DFT results

formula & space group & system & functional & remark & result \\
\hline
Re3S4Br & P2_1/c, monoclinic & (011) surface plane, outermost layer Br, subsurface S, from the bulk band edges & DFT-HSE06 & - & CBM depth below vacuum 4.5 eV \\
MoEuO4F & P2_1/c, monoclinic & (001) surface plane, outermost layer O, subsurface F (out of OF), O (out of OF) and Mo, from the bulk band edges & DFT-HSE06 & - & IP 9.8 eV \\
Sn2Cd2SbP3 & C2, monoclinic & substitutional O impurity at the P site, site 2b at 0 0.77 0.5, in the growth that favours it most & r2SCAN+rVV10 with HSE06 band edges & further charges may be stable & defect formation energy with EF halfway between the VBM and CBM 1.72 eV \\
BiV0.25As0.75O4 & I41/a & random alloy & DFT-HSE06 & - & computed Eg^SOC 3.63 eV \\